Computed values

compound	symmetry	system	functional	remark	result
MgAg2SnS4	P-42m, tetragonal	-	rVV10	-	bulk modulus 54 GPa
Mg5ZnO6	P4/mmm, tetragonal	P = 6 GPa	r²SCAN	-	isotropic average of the lattice thermal conductivity tensor at 300 K 30.71 W/(m·K); lattice thermal conductivity κ⊥ (normal to c) at 300 K 35.70 W/(m·K); κL along the c axis at 300 K 20.73 W/(m·K); average lattice thermal conductivity of the isotopically pure crystal at 300 K 32.88 W/(m·K)
Zr2P2O	C2/m, monoclinic	(100) plane strained biaxially by -2%	HSE06	-	atomic volume 18.2 Å³/atom
WRuN	C2/m	-	GGA-PBEsol	-	electronic density of states near the Fermi level (within about 0.2 eV) 0.570 states/eV per atom; Hill shear modulus 142.5 GPa; Young's modulus (Voigt–Reuss–Hill average) 377.9 GPa; unscreened plasma energy averaged over polarisation directions 4.167 eV; direction-averaged resistivity scaling figure of merit (ρ0λ) 10.93 10⁻¹⁶ Ω m²; polycrystalline Poisson's ratio ν (Hill average) 0.326
Be3ZnS3Te	R3m, rhombohedral	-	r2SCAN+rVV10	-	ΔEf -0.94 eV/atom
CdHg3ZnS5	R3m	at 1.5 GPa	r²SCAN	without LO-TO splitting	highest-frequency Γ mode without LO–TO splitting 332 cm^-1
barium aluminum tantalate (Ba2AlTaO6)	Fm-3m, cubic	-	r²SCAN	-	atomic volume 12.7 Å³/atom
MoHfTaC3	Imm2, orthorhombic	-	GGA-PBEsol	-	isotropic aggregate VP 6.911 km s⁻¹; shear sound speed (polycrystalline) 4.085 km s⁻¹; θD from elastic constants 605.2 K
TaAg	P4/mmm, tetragonal	-	GGA-PBEsol	-	resistivity ρ at 300 K 16.2 μΩ-cm
ScPt2Al3	P6/mmm, hexagonal	-	GGA-PBEsol	-	computed Eg 0.00 eV
LiTiRhPb	F-43m, cubic	P = 10 GPa	GGA-PBEsol	-	atomic volume 14.7 Å³/atom
La2Mn2O3Te2	I4/mmm, tetragonal	(100) plane strained biaxially by -2.4%	r²SCAN	without LO-TO splitting	highest-frequency Γ mode without LO–TO splitting 449 cm^-1